1. Ni3S2 (10-11)/MgAl2C2 (0001) junction: r2SCAN+rVV10 smallest cross-interface atomic separation 2.13 angstrom, interface dipole (ID) 0.897 eV
2. Lu (0001)/Zr2N2S (0001) junction: r2SCAN+rVV10 smallest cross-interface atomic separation 2.45 angstrom, interface dipole (ID) -0.687 eV
3. Fm-3m VN(100) on R3m Sb2TeSe2(0001): r2SCAN+rVV10 smallest cross-interface atomic separation 3.02 angstrom, interface dipole (ID) -0.434 eV
4. Na (111)/Na3P (10-10) junction, lattice match 3: r2SCAN+rVV10 smallest cross-interface atomic separation 2.85 angstrom, interface dipole (ID) 0.917 eV
5. Co2AlSi2 (01-11)/Na2S (111) junction, lattice match 2: r2SCAN+rVV10 smallest cross-interface atomic separation 2.35 angstrom, interface dipole (ID) 2.16 eV
6. MgCN2 (01-12)/cubic C (111) junction: r2SCAN+rVV10 smallest cross-interface atomic separation 1.50 angstrom
7. AuZn (100)/Tl2BeF4 (001) junction: r2SCAN+rVV10 smallest cross-interface atomic separation 1.98 angstrom, interface dipole (ID) 0.640 eV
8. TaGe2 (10-10)/triclinic HfZrO4 (101) [baddeleyite (-101)] junction: r2SCAN+rVV10 smallest cross-interface atomic separation 1.93 angstrom, interface dipole (ID) 0.459 eV
9. Sr3SnO (100)/CsF (100) junction, lattice match 2: r2SCAN+rVV10 smallest cross-interface atomic separation 2.38 angstrom, interface dipole (ID) 2.12 eV
10. NiSb2 (101)/As2Se3 (010) junction: r2SCAN+rVV10 smallest cross-interface atomic separation 2.76 angstrom, interface dipole (ID) 0.0680 eV
11. Hf5Si3 (0001)/TlInSe2 (100) junction: r2SCAN+rVV10 smallest cross-interface atomic separation 2.60 angstrom, interface dipole (ID) -1.72 eV
12. Pd (100)/SrTiO3 (100) junction: r2SCAN+rVV10 smallest cross-interface atomic separation 2.15 angstrom, interface dipole (ID) 0.692 eV